Simulation summary

1. SrRh2Ga2 [P4/nmm]: r²SCAN small-sphere absorption in water over the 400–700 nm range 21 μm²/μm³, small-sphere absorption in water over the 700–1350 nm range 4.9 μm²/μm³
2. Eu3BeO5 [Pnma]: r²SCAN small-sphere absorption in water over the 400–700 nm range 1.5 μm²/μm³, small-sphere absorption in water over the 700–1350 nm range 1.1 μm²/μm³
3. BaAu2Zn9 [I4_1/amd]: r²SCAN small-sphere absorption in water over the 400–700 nm range 12 μm²/μm³, small-sphere absorption in water over the 700–1350 nm range 3.7 μm²/μm³
4. DyPt2Ge2 [P4/nmm]: r²SCAN small-sphere absorption in water over the 400–700 nm range 21 μm²/μm³, small-sphere absorption in water over the 700–1350 nm range 6.6 μm²/μm³
5. NpPd2Si2 [I4/mmm]: r²SCAN small-sphere absorption in water over the 400–700 nm range 23 μm²/μm³, small-sphere absorption in water over the 700–1350 nm range 6.3 μm²/μm³
6. La2IrZn7 [P-4m2]: r²SCAN small-sphere absorption in water over the 400–700 nm range 22 μm²/μm³, small-sphere absorption in water over the 700–1350 nm range 4.2 μm²/μm³
7. NpC [R-3m]: r²SCAN small-sphere absorption in water over the 400–700 nm range 17 μm²/μm³, small-sphere absorption in water over the 700–1350 nm range 7.5 μm²/μm³
8. La2PtCuAs2O2 [P-4m2]: r²SCAN small-sphere absorption in water over the 400–700 nm range 7.3 μm²/μm³, small-sphere absorption in water over the 700–1350 nm range 16 μm²/μm³
9. Mg3Al8 [C2/m]: r²SCAN small-sphere absorption in water over the 400–700 nm range 3.8 μm²/μm³, small-sphere absorption in water over the 700–1350 nm range 1.4 μm²/μm³
10. SrPd4Au2 [I4/mmm]: r²SCAN small-sphere absorption in water over the 400–700 nm range 19 μm²/μm³, small-sphere absorption in water over the 700–1350 nm range 6.2 μm²/μm³
11. Hf4Pd [I4/mmm]: r²SCAN small-sphere absorption in water over the 400–700 nm range 18 μm²/μm³, small-sphere absorption in water over the 700–1350 nm range 4.8 μm²/μm³
12. LaYNi2Si4 [Amm2]: r²SCAN small-sphere absorption in water over the 400–700 nm range 16 μm²/μm³, small-sphere absorption in water over the 700–1350 nm range 7.0 μm²/μm³
13. HfNbSi [I4/mmm]: r²SCAN small-sphere absorption in water over the 400–700 nm range 13 μm²/μm³, small-sphere absorption in water over the 700–1350 nm range 4.8 μm²/μm³
14. Ta4SiC2P [P-6m2]: r²SCAN small-sphere absorption in water over the 400–700 nm range 13 μm²/μm³, small-sphere absorption in water over the 700–1350 nm range 4.2 μm²/μm³
15. Ca2Ag15In2 [R-3m]: r²SCAN small-sphere absorption in water over the 400–700 nm range 33 μm²/μm³, small-sphere absorption in water over the 700–1350 nm range 1.7 μm²/μm³
16. C14 Laves phase ThTc2: r²SCAN small-sphere absorption in water over the 400–700 nm range 8.4 μm²/μm³, small-sphere absorption in water over the 700–1350 nm range 2.7 μm²/μm³
17. MgMnZn4 [F-43m]: r²SCAN small-sphere absorption in water over the 400–700 nm range 11 μm²/μm³, small-sphere absorption in water over the 700–1350 nm range 3.7 μm²/μm³
18. Y3Ga3Ge2 [Cmcm]: r²SCAN small-sphere absorption in water over the 400–700 nm range 13 μm²/μm³, small-sphere absorption in water over the 700–1350 nm range 5.7 μm²/μm³
19. Sc2ZrAl [I-4m2]: r²SCAN small-sphere absorption in water over the 400–700 nm range 16 μm²/μm³, small-sphere absorption in water over the 700–1350 nm range 4.2 μm²/μm³
20. Mg3Cu [Pnma]: r²SCAN small-sphere absorption in water over the 400–700 nm range 9.2 μm²/μm³, small-sphere absorption in water over the 700–1350 nm range 1.6 μm²/μm³
21. Sr2Cu4ZnGa3 [P-4m2]: r²SCAN small-sphere absorption in water over the 400–700 nm range 27 μm²/μm³, small-sphere absorption in water over the 700–1350 nm range 4.1 μm²/μm³
22. Ca3Au2Ge3 [Cmcm]: r²SCAN small-sphere absorption in water over the 400–700 nm range 14 μm²/μm³, small-sphere absorption in water over the 700–1350 nm range 7.2 μm²/μm³
23. VAu2 [Immm]: r²SCAN small-sphere absorption in water over the 400–700 nm range 11 μm²/μm³, small-sphere absorption in water over the 700–1350 nm range 4.7 μm²/μm³
24. Ca4Cu3In [Pmm2]: r²SCAN small-sphere absorption in water over the 400–700 nm range 40 μm²/μm³, small-sphere absorption in water over the 700–1350 nm range 5.2 μm²/μm³